Calculated properties

orthorhombic RuI3Cl in Cmcm; r2SCAN+rVV10 shifted to the HSE06 gap; long-wavelength refractive index 3.41; high-frequency relative permittivity 11.6; refractive index n (λ = 589 nm) 2.40; long-wavelength refractive-index anisotropy 0.229; 589 nm birefringence 0.504; direct absorption edge (α = 1 μm⁻¹) 1.09 eV
monoclinic rubidium copper uranium selenide (Rb2Cu2USe4) in C2/m; r2SCAN+rVV10 shifted to the HSE06 gap; long-wavelength refractive index 2.48; high-frequency relative permittivity 6.14; refractive index n (λ = 589 nm) 2.91; long-wavelength refractive-index anisotropy 0.333; 589 nm birefringence 0.770; direct absorption edge (α = 1 μm⁻¹) 2.03 eV
cubic francium yttrium silver fluoride (Fr2YAgF6) in Fm-3m; r2SCAN shifted to the HSE06 gap; long-wavelength refractive index 1.58; high-frequency relative permittivity 2.49; refractive index n (λ = 589 nm) 1.59; Vd 77; direct absorption edge (α = 1 μm⁻¹) 6.32 eV; calculated E_onset − Eg 1.15 eV
AuGaSe2 in I-42m; r2SCAN+rVV10 shifted to the HSE06 gap; long-wavelength refractive index 2.72; high-frequency relative permittivity 7.42; refractive index n (λ = 589 nm) 2.99; long-wavelength refractive-index anisotropy 0.089; 589 nm birefringence 0.067; direct absorption edge (α = 1 μm⁻¹) 2.71 eV
orthorhombic chromium titanium oxide (Cr2TiO5) in Cmcm; r2SCAN+U shifted to the HSE06 gap; long-wavelength refractive index 2.21; high-frequency relative permittivity 4.90; refractive index n (λ = 589 nm) 2.30; long-wavelength refractive-index anisotropy 0.083; 589 nm birefringence 0.082; Vd 17
trigonal Rb3ICl2 in P-3m1; r2SCAN shifted to the HSE06 gap + SOC; long-wavelength refractive index 1.62; high-frequency relative permittivity 2.61; refractive index n (λ = 589 nm) 1.64; long-wavelength refractive-index anisotropy 0.007; 589 nm birefringence 0.008; Vd 35
monoclinic potassium copper zinc fluoride (K3CuZn2F9) in C2/m; r2SCAN shifted to the HSE06 gap; long-wavelength refractive index 1.47; high-frequency relative permittivity 2.17; refractive index n (λ = 589 nm) 1.48; long-wavelength refractive-index anisotropy 0.024; 589 nm birefringence 0.026; Vd 72
monoclinic In2Se2S in C2/m; r2SCAN+rVV10 shifted to the HSE06 gap; long-wavelength refractive index 2.64; high-frequency relative permittivity 6.98; refractive index n (λ = 589 nm) 2.97; long-wavelength refractive-index anisotropy 0.182; 589 nm birefringence 0.149; direct absorption edge (α = 1 μm⁻¹) 2.20 eV
monoclinic potassium sodium indium chloride (K2NaIn3Cl6) in C2/m; r2SCAN+rVV10 shifted to the HSE06 gap; long-wavelength refractive index 1.95; high-frequency relative permittivity 3.81; refractive index n (λ = 589 nm) 2.04; long-wavelength refractive-index anisotropy 0.055; 589 nm birefringence 0.089; Vd 13
triclinic C8H10N4O4S in P-1; r2SCAN+rVV10 shifted to the HSE06 gap; long-wavelength refractive index 1.86; high-frequency relative permittivity 3.45; refractive index n (λ = 589 nm) 1.95; long-wavelength refractive-index anisotropy 0.424; 589 nm birefringence 0.520; direct absorption edge (α = 1 μm⁻¹) 2.56 eV
monoclinic KNaZnP2O7 in P2_1/c; r2SCAN shifted to the HSE06 gap; long-wavelength refractive index 1.54; high-frequency relative permittivity 2.36; refractive index n (λ = 589 nm) 1.55; long-wavelength refractive-index anisotropy 0.009; 589 nm birefringence 0.009; Vd 77
monoclinic bismuth gallium selenide (BiGaSe3) in P2_1/m; r2SCAN shifted to the HSE06 gap + SOC; long-wavelength refractive index 3.12; high-frequency relative permittivity 9.76; refractive index n (λ = 589 nm) 3.43; long-wavelength refractive-index anisotropy 0.567; 589 nm birefringence 0.688; direct absorption edge (α = 1 μm⁻¹) 1.40 eV
triclinic thallium hafnium sulfide (Tl4HfS4) in P-1; r2SCAN+rVV10 shifted to the HSE06 gap; long-wavelength refractive index 3.00; high-frequency relative permittivity 9.02; refractive index n (λ = 589 nm) 3.48; long-wavelength refractive-index anisotropy 0.069; 589 nm birefringence 0.103; direct absorption edge (α = 1 μm⁻¹) 2.33 eV
rhombohedral sodium thallium yttrium chloride (NaTl2YCl6) in R-3; r2SCAN+rVV10 shifted to the HSE06 gap; long-wavelength refractive index 1.86; high-frequency relative permittivity 3.44; refractive index n (λ = 589 nm) 1.90; long-wavelength refractive-index anisotropy 0.028; 589 nm birefringence 0.030; Vd 29
PmRhTeO6 in P-31c; r2SCAN shifted to the HSE06 gap; long-wavelength refractive index 2.06; high-frequency relative permittivity 4.23; refractive index n (λ = 589 nm) 2.11; long-wavelength refractive-index anisotropy 0.132; 589 nm birefringence 0.151; Vd 28
orthorhombic cesium protactinium sulfide (Cs2PaS3) in Cmcm; r2SCAN+rVV10 shifted to the HSE06 gap; long-wavelength refractive index 2.00; high-frequency relative permittivity 4.01; refractive index n (λ = 589 nm) 2.18; long-wavelength refractive-index anisotropy 0.104; 589 nm birefringence 0.375; direct absorption edge (α = 1 μm⁻¹) 1.89 eV
monoclinic sodium calcium plutonium selenide (Na2CaPuSe4) in P2/m; r2SCAN+rVV10 shifted to the HSE06 gap; long-wavelength refractive index 2.50; high-frequency relative permittivity 6.26; refractive index n (λ = 589 nm) 2.98; long-wavelength refractive-index anisotropy 0.318; 589 nm birefringence 1.029; direct absorption edge (α = 1 μm⁻¹) 1.51 eV
AgGeTaO5 in C2/c; r2SCAN shifted to the HSE06 gap; long-wavelength refractive index 1.98; high-frequency relative permittivity 3.93; refractive index n (λ = 589 nm) 2.03; long-wavelength refractive-index anisotropy 0.069; 589 nm birefringence 0.080; Vd 31
monoclinic strontium neptunium titanium oxide (Sr2NpTiO6) in C2/m; r2SCAN shifted to the HSE06 gap; long-wavelength refractive index 2.15; high-frequency relative permittivity 4.61; refractive index n (λ = 589 nm) 2.26; long-wavelength refractive-index anisotropy 0.027; 589 nm birefringence 0.039; Vd 9.6
monoclinic K8O3Br2 in C2/m; r2SCAN+rVV10 shifted to the HSE06 gap; long-wavelength refractive index 1.61; high-frequency relative permittivity 2.60; refractive index n (λ = 589 nm) 1.73; long-wavelength refractive-index anisotropy 0.020; 589 nm birefringence 0.020; direct absorption edge (α = 1 μm⁻¹) 2.27 eV
rhombohedral K2HfTe3O12 in R-3m; r2SCAN shifted to the HSE06 gap; long-wavelength refractive index 1.80; high-frequency relative permittivity 3.24; refractive index n (λ = 589 nm) 1.83; long-wavelength refractive-index anisotropy 0.040; 589 nm birefringence 0.046; Vd 33
monoclinic Co(IO3)2·4H2O in P2_1/c; r2SCAN+rVV10 shifted to the HSE06 gap; long-wavelength refractive index 1.75; high-frequency relative permittivity 3.06; refractive index n (λ = 589 nm) 1.78; long-wavelength refractive-index anisotropy 0.079; 589 nm birefringence 0.083; Vd 43
orthorhombic calcium magnesium selenide (Ca2MgSe3) in Immm; r2SCAN shifted to the HSE06 gap; long-wavelength refractive index 2.33; high-frequency relative permittivity 5.45; refractive index n (λ = 589 nm) 2.46; long-wavelength refractive-index anisotropy 0.005; 589 nm birefringence 0.008; Vd 14
monoclinic AuBrF2 in C2/m; r2SCAN+rVV10 shifted to the HSE06 gap; long-wavelength refractive index 2.10; high-frequency relative permittivity 4.43; refractive index n (λ = 589 nm) 2.24; long-wavelength refractive-index anisotropy 0.705; 589 nm birefringence 0.852; direct absorption edge (α = 1 μm⁻¹) 2.84 eV
tetragonal RbAg2PSe4 in I-42m; r2SCAN+rVV10 shifted to the HSE06 gap; long-wavelength refractive index 2.52; high-frequency relative permittivity 6.37; refractive index n (λ = 589 nm) 2.78; long-wavelength refractive-index anisotropy 0.202; 589 nm birefringence 0.236; direct absorption edge (α = 1 μm⁻¹) 2.48 eV
monoclinic gallium vanadium bromide (Ga2VBr8) in C2/m; r2SCAN+U+rVV10 shifted to the HSE06 gap; long-wavelength refractive index 1.90; high-frequency relative permittivity 3.60; refractive index n (λ = 589 nm) 1.95; long-wavelength refractive-index anisotropy 0.093; 589 nm birefringence 0.108; Vd 26
cubic thallium technetium chloride (Tl2TcCl6) in Fm-3m; r2SCAN+rVV10 shifted to the HSE06 gap; long-wavelength refractive index 2.14; high-frequency relative permittivity 4.58; refractive index n (λ = 589 nm) 2.24; Vd 13; direct absorption edge (α = 1 μm⁻¹) 3.11 eV; calculated E_onset − Eg 0.36 eV
monoclinic BaGe2F6 in C2/c; r2SCAN shifted to the HSE06 gap; long-wavelength refractive index 1.60; high-frequency relative permittivity 2.57; refractive index n (λ = 589 nm) 1.63; long-wavelength refractive-index anisotropy 0.022; 589 nm birefringence 0.025; Vd 37
cubic zinc silicide (ZnSi23) in Pm-3n; r2SCAN shifted to the HSE06 gap; long-wavelength refractive index 3.52; high-frequency relative permittivity 12.4; refractive index n (λ = 589 nm) 3.99; direct absorption edge (α = 1 μm⁻¹) 1.18 eV; calculated E_onset − Eg 0.04 eV; direct absorption edge (α = 10 μm⁻¹) 1.68 eV
orthorhombic potassium thallium silver iodide (KTlAg2I4) in I222; r2SCAN shifted to the HSE06 gap + SOC; long-wavelength refractive index 2.21; high-frequency relative permittivity 4.89; refractive index n (λ = 589 nm) 2.36; long-wavelength refractive-index anisotropy 0.164; 589 nm birefringence 0.187; direct absorption edge (α = 1 μm⁻¹) 3.09 eV
monoclinic RbBiGeS4 in P2_1/c; r2SCAN+rVV10 shifted to the HSE06 gap; long-wavelength refractive index 2.49; high-frequency relative permittivity 6.22; refractive index n (λ = 589 nm) 2.69; long-wavelength refractive-index anisotropy 0.147; 589 nm birefringence 0.207; direct absorption edge (α = 1 μm⁻¹) 2.90 eV
triclinic C14H12Co3N2O12 in P-1; r2SCAN+rVV10 shifted to the HSE06 gap; long-wavelength refractive index 1.78; high-frequency relative permittivity 3.17; refractive index n (λ = 589 nm) 1.82; long-wavelength refractive-index anisotropy 0.256; 589 nm birefringence 0.285; Vd 27